Calculated properties

Within PBEsol, ZnIn$_2$Se$_4$ (Aem2) is found to have a formation energy of -0.6 eV per atom.
Rh$_2$CoPtAl$_4$ (P4/mmm) was studied in r2SCAN, where its formation energy equals -1.0 eV per atom.
Within SevenNet-0 (machine-learned potential), ZrWN$_2$ (P-6m2) is found to have a formation energy of -0.7 eV per atom.
Within r2SCAN, TlP (Pm-3m) is found to have a formation energy of 0.6 eV per atom.
Within PBEsol, Ni$_5$AuSn$_2$ (Amm2) is found to have a formation energy of -0.2 eV per atom.
Within r2SCAN, WRu (Fd-3m) is found to have a formation energy of 0.2 eV per atom.
ZrTiSe4 (P-4m2) was studied in LAK (remark: doubtful: it includes the strain energy of another functional's geometry), where its formation energy equals -0.9 eV per atom.
BiMnS$_3$ (C2/m) was studied in optB88-vdW, where its formation energy equals -0.6 eV per atom.
ordered TiSe$_{0.5}$Te$_{1.5}$ (P3m1) was studied in PBE (remark: doubtful: it includes the strain energy of another functional's geometry), where its formation energy equals -0.7 eV per atom.
MgInP2C2 (Pmm2) was studied in PET-OMAD-S (machine-learned potential), where its formation energy equals 0.4 eV per atom.
NiZnInSn (P3m1) was studied in PBE, where its formation energy equals -0.1 eV per atom.
ordered MoS$_{1.5}$Se$_{0.5}$ (P3m1) was studied in MACE-MPA-0 (machine-learned potential) (remark: doubtful: it includes the strain energy of another functional's geometry), where its formation energy equals -0.8 eV per atom.
In$_3$GaAl$_2$N$_6$ (Cm) was studied in r2SCAN (remark: doubtful: it includes the strain energy of another functional's geometry), where its formation energy equals -0.6 eV per atom.
Within PBE, Li$_2$TiWO$_6$ (Pmm2) is found to have a formation energy of -2.4 eV per atom.
WAsBr (P-6m2) was studied in PBEsol (remark: doubtful: it includes the strain energy of another functional's geometry), where its formation energy equals 0.2 eV per atom.
Zn$_3$SiTe (Pmmm) was studied in LDA, where its formation energy equals 0.2 eV per atom.
A two-dimensional crystal of HfZrTiSe$_6$ was studied in LDA (remark: doubtful: it includes the strain energy of another functional's geometry), where its formation energy equals -1.2 eV per atom.
Co$_4$InBi (P-6m2) was studied in MACE-MPA-0 (machine-learned potential), where its formation energy equals 0.4 eV per atom.
Pb$_2$ZrNbO$_6$ (P4/mmm) was studied in PBEsol, where its formation energy equals -2.3 eV per atom.
Within PBE+D3(BJ), Sn$_3$S$_2$Se$_4$ (P3m1) is found to have a formation energy of -0.4 eV per atom.
InNa3Se2 (Pmmm) was studied in r2SCAN, where its formation energy equals -0.7 eV per atom.
Cd$_2$MnS$_2$Se (P3m1) was studied in PBE (remark: not the ground state), where its formation energy equals -0.6 eV per atom.
inverse Heusler Mn2CoSi (F-43m) was studied in PET-OMat-S (machine-learned potential), where its formation energy equals -0.4 eV per atom.
Within r2SCAN, hexagonal WN (P-6m2) is found to have a formation energy of -0.2 eV per atom. Measurements on WN (P-6m2) find a formation enthalpy of -24.5 kJ/mol, or -0.127 eV/atom (δ, WC-type, 298 K).
YGa$_2$Al$_2$N$_5$ (Cm) was studied in PBE, where its formation energy equals -0.7 eV per atom.
Within LDA, GaAlAsBi (Pmm2) (remark: doubtful: it includes the strain energy of another functional's geometry) is found to have a formation energy of -0.1 eV per atom.
Within PET-OMat-S (machine-learned potential), TiMoC (P3m1) is found to have a formation energy of -0.5 eV per atom.
Within PBE+D3(BJ), NiO$_2$ (Cmcm) is found to have a formation energy of -0.5 eV per atom.
Within PET-OMAD-S (machine-learned potential), ordered Sn$_{0.5}$Si$_{0.5}$C (Pmm2) (remark: doubtful: it includes the strain energy of another functional's geometry) is found to have a formation energy of 0.7 eV per atom.
Pb$_2$CO$_2$ (I-4m2) was studied in PBE+D3(BJ), where its formation energy equals 0.2 eV per atom.
InPbSi (P6$_3$/mmc) was studied in PBEsol, where its formation energy equals 0.3 eV per atom.
CdHgZnSe3 (P3m1) was studied in PBEsol, where its formation energy equals -0.4 eV per atom.